Simulation summary

Hf3N4 (space group C2/m), (001) surface, 5.4 Å film | r2SCAN | ionisation energy 5.11 eV
Ta$_{5}$Rh$_{4}$Pd (space group P4/mmm) | HSE06 | calculated band gap E$_{g}$ 0.00 eV
K2RuBr6 (space group Fm-3m), S substituting for Br, 1 in 24 | PET-OMat-S (machine-learned potential) | energy of substitution 1.17 eV
Ca$_{2}$MoO$_{5}$(100) slab (space group C2), 4.3 Å thick film | PBEsol | surface energy per unit area 1.31 J/m2
LiNbO2 (space group P63/mmc), Cd substituting for Li, 1 in 8 | r2SCAN+rVV10 | calculated largest gap near E$_{F}$ 1.409 eV | calculated energy gap between occupied and unoccupied states 0.000 eV
In$_{5}$GaP$_{5}$Sb (space group Pmm2), neutral missing P atom (site 4 of 5), 24 atoms/cell | r2SCAN+D3(BJ)-ATM (remark: doubtful) | net spin magnetisation per cell 0.481 Bohr magnetons | maximum spin magnetic moment on a single atom 0.052 Bohr magnetons
ε-Fe$_{5}$Al$_{8}$, substitutional Be impurity at the Fe site (12-fold site), 1/10 substitution | PBEsol | density of states within about 0.4 eV of the Fermi energy 0.591 states/eV per atom | spin polarisation of the electronic states near the Fermi level -54.09 % | net spin magnetisation per cell 11.87 Bohr magnetons | maximum spin magnetic moment on a single atom 1.696 Bohr magnetons
MoO2Cl2, H substituting for O (site 2 of 2) in a sheet, 1 in 8 | HSE06 | CBM depth below vacuum 5.60 eV
La$_{4}$Cu$_{3}$Bi$_{8}$ (space group P$\bar{4}$m2), neutral missing Cu atom (site 2 of 3), 30-atom host supercell, chemical potentials taken from the elemental phases | PBEsol | E$_{form}$ -0.05 eV
Co$_{5}$Pt$_{3}$Ni$_{6}$ (space group P3m1) | PBEsol | density of states within about 0.4 eV of the Fermi energy 1.238 states/eV per atom | spin polarisation of the electronic states near the Fermi level -64.12 % | maximum spin magnetic moment on a single atom 1.841 Bohr magnetons
Ni$_{5}$Ag$_{3}$ (space group Cmmm) | HISS | density of states within about 0.4 eV of the Fermi energy 0.265 states/eV per atom | spin polarisation of the electronic states near the Fermi level -14.89 % | maximum spin magnetic moment on a single atom 0.992 Bohr magnetons
Cs4Ag2PBi (space group Amm2) | r2SCAN | calculated largest gap near E$_{F}$ 1.306 eV | calculated energy gap between occupied and unoccupied states 1.306 eV
Ba$_{2}$Mg$_{2}$Sb$_{2}$O (space group P6$_{3}$/mmc), neutral missing Sb atom, 42-atom host supercell, chemical potentials taken from the elemental phases | r2SCAN | E$_{form}$ 3.94 eV
CoPTe(010) slab (space group P2$_{1}$/c), 14.4 Å thick film | PBEsol | calculated band gap E$_{g}$ 0.00 eV
AuSnBi (space group P3m1), (11-20) surface, 4.2 Å film | HSE06 (remark: doubtful: it includes the strain energy of another functional's geometry) | surface energy per unit area 0.49 J/m2
Ag$_{4}$SnBi (space group F$\bar{4}$3m), substitutional Sb impurity at the Bi site, 1/4 substitution | r2SCAN | unit-cell parameter a 7.967 Å | mean distance between the dopant and its 16 nearest neighbours 3.315 Å | ΔV$_{atom}$/V$_{atom}$ -0.528 %
Cs2NaCrF6 (space group Fm-3m) | HSE06 | net magnetic moment μ 0.30 Bohr magnetons per atom
SrIr$_{2}$Si$_{2}$ (space group P4/nmm) | PBEsol | volume 17.3 A^3/atom
Al$_{3}$N$_{2}$P (space group Cm), neutral missing P atom (site 2 of 2), 36-atom host supercell, chemical potentials taken from the elemental phases | r2SCAN+rVV10 (remark: doubtful: it includes the strain energy of another functional's geometry) | E$_{form}$ 1.97 eV
Ag3Cl5 (space group C2/m) | r2SCAN | ΔH$_{f}$ -0.57 eV atom⁻¹
Sr$_{3}$SbO$_{6}$ (space group R$\bar{3}$), substitutional Ta impurity at the Sr site (site 1 of 2), 1/12 substitution | PBEsol | energy of substitution -7.38 eV
LaAu$_{4}$ZnAl$_{2}$ (space group R$\bar{3}$m), substitutional Sn impurity at the Zn site, 1/4 substitution | PBEsol | density of states within about 0.4 eV of the Fermi energy 0.412 states/eV per atom
MgPdCuO$_{4}$ (space group Imma), neutral missing Pd atom, 28 atoms/cell | HISS | calculated largest gap near E$_{F}$ 2.157 eV | calculated energy gap between occupied and unoccupied states 2.157 eV | net spin magnetisation per cell 8 Bohr magnetons | maximum spin magnetic moment on a single atom 1.102 Bohr magnetons
SrAuBi (space group F$\bar{4}$3m) | PBEsol | ΔH$_{f}$ -0.71 eV atom⁻¹
Sr$_{3}$Cu$_{2}$Zn$_{2}$As$_{4}$ (space group P$\bar{3}$m1), substitutional Hg impurity at the Cu site, 1/6 substitution | r2SCAN | unit-cell parameter a 4.266 Å | cell parameter along the c axis 15.94 Å | mean distance between the dopant and its 3 nearest neighbours 2.653 Å | ΔV$_{atom}$/V$_{atom}$ 2.240 %
Li$_{2}$TiF$_{6}$ (space group P$\bar{3}$1m) | LDA | elastic stiffness c33 157.5 GPa | elastic stiffness c44 65.27 GPa | Hill-averaged Poisson ratio 0.244 | longitudinal acoustic velocity (polycrystalline average) 6.586 km/s | transverse elastic wave velocity in the polycrystal 3.833 km/s | θ$_{D}$^el 598.3 K
LaYPd$_{2}$ (space group P4/mmm), neutral missing La atom, 32-atom host supercell, chemical potentials taken from the elemental phases | r2SCAN+rVV10 (remark: doubtful) | E$_{form}$ 1.28 eV
Rh$_{2}$Si (space group Pnma), substitutional Al impurity at the Si site, 1/8 substitution | HSE06 | energy of substitution 0.16 eV
LaYNiCu (space group F$\bar{4}$3m) | OFR2 | density of states within about 0.2 eV of the Fermi energy 0.764 states/eV per atom | ⟨v$_{F}$⟩ 4.031 10⁵ m/s
TiMo$_{2}$Si$_{2}$C$_{5}$ (space group R3m), neutral missing Mo atom (site 2 of 2), 40 atoms/cell | HSE06 | density of states within about 0.4 eV of the Fermi energy 0.226 states/eV per atom
zinc blende AlSb, substitutional Nb impurity at the Al site, 1/16 substitution | LDA | net spin magnetisation per cell 2 Bohr magnetons | maximum spin magnetic moment on a single atom 1.230 Bohr magnetons
Sc$_{2}$Bi$_{2}$Se$_{4}$TeS (space group C2/m) | LAK (remark: doubtful: it includes the strain energy of another functional's geometry) | ΔH$_{f}$ -0.95 eV atom⁻¹